First-principles data

Hf3InN2 [#194] | r2SCAN+rVV10 | work of adhesion to Cu(111) (r2SCAN+rVV10) 4.43 J/m2